{"compound": "amorphous HfO2 surface with an OH density of 6.7 nm⁻²", "system": "reaction O-H* + HfCl4 → O-HfCl3* + HCl at a full inhibitor layer of butylphosphonic acid (bound by BuPO3H2 + OH* → PC4H10O3* + H2O; 3.3 per nm²), less one molecule per cell,, at a gas pressure of 10 Pa, in a 1.19 nm² simulation cell", "method": "transition-state theory on optB88-vdW//r²SCAN+rVV10", "remark": "not checked against measurements; an unconfirmed saddle; one patch of a glass that a learned potential made; with estimated vibrations", "log10 of the net rate per site in s⁻¹ at 150 °C, ignoring competing reactions": 4.2, "log10 of the net rate per site in s⁻¹ at 250 °C, ignoring competing reactions": 4.1, "log10 of the net rate per site in s⁻¹ at 350 °C, ignoring competing reactions": 4.1}
{"compound": "amorphous SiO2 surface with an OH density of 4.1 nm⁻²", "system": "reaction C2H3O2* + H* → AcOH at a full inhibitor layer of acetic acid (bound by AcOH + OH* → C2H3O2* + H2O; 3.4 per nm²), in-plane cell area 1.45 nm²", "method": "transition-state theory on HSE06-D3(BJ)//r²SCAN+rVV10", "remark": "r2SCAN+rVV10 missed its lab check on layers' densities and losses; one patch of a glass that a learned potential made; the loss may only thin the layer; the slab has a lower form", "log10 of the net rate per site in s⁻¹ at 150 °C, ignoring competing reactions": -4.5, "log10 of the net rate per site in s⁻¹ at 250 °C, ignoring competing reactions": -1.2, "log10 of the net rate per site in s⁻¹ at 350 °C, ignoring competing reactions": 1.1, "log10 of the net rate per site in s⁻¹ at 450 °C, ignoring competing reactions": 2.8}
{"compound": "Ru(0001) at full monolayer H* coverage on fcc sites", "system": "reaction MoO2Cl2 → MoOCl2* + O*, at a gas pressure of 10 Pa, in a 1.01 nm² simulation cell", "method": "transition-state theory on r²SCAN+rVV10", "remark": "this method missed its lab check on sticking probabilities; another reaction may be faster; the product can fall back, so it assumes a further step that takes 1 s", "log10 of the net rate per site in s⁻¹ at 150 °C, ignoring competing reactions": -17.0, "log10 of the net rate per site in s⁻¹ at 250 °C, ignoring competing reactions": -16.3, "log10 of the net rate per site in s⁻¹ at 350 °C, ignoring competing reactions": -15.7, "log10 of the net rate per site in s⁻¹ at 450 °C, ignoring competing reactions": -15.3}
{"compound": "amorphous Ta2O5 surface with an OH density of 4.7 nm⁻²", "system": "reaction O-H* + Ru(C6H6)(chd) → O-Ru(C6H6)(chd·H)* (Ru(C6H6)(chd) = (benzene)(1,3-cyclohexadiene)ruthenium), at a gas pressure of 10 Pa, in a 1.27 nm² simulation cell", "method": "transition-state theory on rev-vdW-DF2//r²SCAN+rVV10", "remark": "this method missed its lab check on sticking probabilities; a lower path may exist; one patch of a glass that a learned potential made; the path runs on past a lower product; the product can fall back, so it assumes a further step that takes 1 s; the slab has a lower form", "log10 of the net rate per site in s⁻¹ at 150 °C, ignoring competing reactions": -10.0, "log10 of the net rate per site in s⁻¹ at 250 °C, ignoring competing reactions": -11.0, "log10 of the net rate per site in s⁻¹ at 350 °C, ignoring competing reactions": -11.6, "log10 of the net rate per site in s⁻¹ at 450 °C, ignoring competing reactions": -12.1}
{"compound": "a-Si3N4 with 4.3 NH2/nm² and 4.3 NH/nm²", "system": "reaction N-H* + MoCp2H2 → N-MoH(C5H5)2* + H2 (MoCp2H2 = bis(cyclopentadienyl)dihydridomolybdenum), at a gas pressure of 10 Pa, in a 1.16 nm² simulation cell", "method": "transition-state theory on optB88-vdW//r²SCAN+rVV10", "remark": "r2SCAN+rVV10 missed its lab check on sticking probabilities; its edge-sharing tetrahedra may be unusually reactive; one patch of a glass that a learned potential made; the slab has a lower form; with estimated vibrations", "log10 of the net rate per site in s⁻¹ at 150 °C, ignoring competing reactions": -19.7, "log10 of the net rate per site in s⁻¹ at 250 °C, ignoring competing reactions": -16.3, "log10 of the net rate per site in s⁻¹ at 350 °C, ignoring competing reactions": -13.9, "log10 of the net rate per site in s⁻¹ at 450 °C, ignoring competing reactions": -12.2}
{"compound": "bare WC(0001), ending in W", "system": "reaction H2 → H* + H*, 0.88 nm² cell, gas at 10 Pa", "method": "transition-state theory on rev-vdW-DF2//r²SCAN+rVV10", "remark": "r2SCAN+rVV10 missed its lab check on barriers; assumes that the H is carried off", "log10 of the net rate per site in s⁻¹ at 150 °C, ignoring competing reactions": 5.2, "log10 of the net rate per site in s⁻¹ at 250 °C, ignoring competing reactions": 5.1, "log10 of the net rate per site in s⁻¹ at 350 °C, ignoring competing reactions": 4.9, "log10 of the net rate per site in s⁻¹ at 450 °C, ignoring competing reactions": 4.8}
{"compound": "bare Cu(111) slab", "system": "reaction Ru(tmm)(CO)3 → Ru(CO)3* + tmm* (Ru(tmm)(CO)3 = tricarbonyl(trimethylenemethane)ruthenium) at a full inhibitor layer of aniline (bound by aniline → C6H6N* + ½ H2; 5.4 per nm²), less one molecule per cell,, at a gas pressure of 10 Pa, in a 1.48 nm² simulation cell", "method": "transition-state theory on r²SCAN+rVV10", "remark": "not checked against measurements; the product can fall back, so it assumes a further step that takes 1 s; the top may be a constrained point on the way into the layer; with estimated vibrations", "log10 of the net rate per site in s⁻¹ at 150 °C, ignoring competing reactions": -28.6, "log10 of the net rate per site in s⁻¹ at 250 °C, ignoring competing reactions": -25.6, "log10 of the net rate per site in s⁻¹ at 350 °C, ignoring competing reactions": -23.6}
{"compound": "bare Mo(110) slab", "system": "reaction Mo(cht)(CO)3 → Mo(cht)(CO)2* + CO* (Mo(cht)(CO)3 = tricarbonyl(cycloheptatriene)molybdenum) at a full inhibitor layer of 3-hexyne (bound by hexyne → C6H9* + ½ H2; 3.3 per nm²), at a gas pressure of 10 Pa, in a 1.54 nm² simulation cell", "method": "transition-state theory on rev-vdW-DF2//r²SCAN+rVV10", "remark": "not checked against measurements; a spectator ligand has slipped on or left its metal; an unconfirmed saddle; with estimated vibrations", "log10 of the net rate per site in s⁻¹ at 150 °C, ignoring competing reactions": -25.6, "log10 of the net rate per site in s⁻¹ at 250 °C, ignoring competing reactions": -21.6, "log10 of the net rate per site in s⁻¹ at 350 °C, ignoring competing reactions": -18.8}
{"compound": "bare W(110) slab", "system": "reaction AlMe2(OiPr) → AlC4H10O* + CH3* (AlMe2(OiPr) = isopropoxodimethylaluminium) at a full inhibitor layer of bis(dimethylamino)dimethylsilane (bound by SiMe2(NMe2)2 → SiC4H12N* + C2H6N*; 1.3 per nm²), less one molecule per cell,, at a gas pressure of 10 Pa, in a 1.48 nm² simulation cell", "method": "transition-state theory on optB88-vdW//r²SCAN+rVV10", "remark": "not checked against measurements; the product can fall back, so it assumes a further step that takes 1 s; with estimated vibrations", "log10 of the net rate per site in s⁻¹ at 150 °C, ignoring competing reactions": 2.2, "log10 of the net rate per site in s⁻¹ at 250 °C, ignoring competing reactions": 1.7, "log10 of the net rate per site in s⁻¹ at 350 °C, ignoring competing reactions": 1.5}
{"compound": "amorphous TiO2 with 4.1 OH per nm²", "system": "reaction O-H* + HfCpCl3 → O-HfCl3* + CpH (HfCpCl3 = trichloro(cyclopentadienyl)hafnium), 1.46 nm² cell, gas at 10 Pa", "method": "transition-state theory on ωB97M-V//r²SCAN+rVV10", "remark": "r2SCAN+rVV10 missed its lab check on sticking probabilities; one patch of a glass that a learned potential made; with estimated vibrations", "log10 of the net rate per site in s⁻¹ at 150 °C, ignoring competing reactions": -4.6, "log10 of the net rate per site in s⁻¹ at 250 °C, ignoring competing reactions": -1.3, "log10 of the net rate per site in s⁻¹ at 350 °C, ignoring competing reactions": 0.3, "log10 of the net rate per site in s⁻¹ at 450 °C, ignoring competing reactions": 0.0}
{"compound": "hydroxylated m-ZrO2(-111) with 4.5 bridging OH/nm²", "system": "reaction C4H12NSi* + H2 → C4H13NSi + H* at a full inhibitor layer of bis(dimethylamino)dimethylsilane (bound by SiMe2(NMe2)2 + H* → SiC4H12N* + C2H7N; 2.3 per nm²), at a gas pressure of 10 Pa, in a 1.33 nm² simulation cell", "method": "transition-state theory on HSE06-D3(BJ)//r²SCAN+rVV10", "remark": "r2SCAN+rVV10 missed its lab check on layers' densities and losses; a higher saddle may lie on the way", "log10 of the net rate per site in s⁻¹ at 150 °C, ignoring competing reactions": -18.5, "log10 of the net rate per site in s⁻¹ at 250 °C, ignoring competing reactions": -14.4, "log10 of the net rate per site in s⁻¹ at 350 °C, ignoring competing reactions": -11.7, "log10 of the net rate per site in s⁻¹ at 450 °C, ignoring competing reactions": -9.8}
{"compound": "bare (100) face of TiN", "system": "reaction Hf(NEtMe)4 → C12H31HfN4* + H* (by C-H scission, with the H going to the surface's N; Hf(NEtMe)4 = tetrakis(ethylmethylamido)hafnium), at a gas pressure of 10 Pa, in a 1.16 nm² simulation cell", "method": "transition-state theory on optB88-vdW//r²SCAN+rVV10", "remark": "r2SCAN+rVV10 missed its lab check on sticking probabilities; crowded by its periodic images; the product can fall back, so it assumes a further step that takes 1 s; with estimated vibrations", "log10 of the net rate per site in s⁻¹ at 150 °C, ignoring competing reactions": -13.9, "log10 of the net rate per site in s⁻¹ at 250 °C, ignoring competing reactions": -11.4, "log10 of the net rate per site in s⁻¹ at 350 °C, ignoring competing reactions": -9.9, "log10 of the net rate per site in s⁻¹ at 450 °C, ignoring competing reactions": -11.2}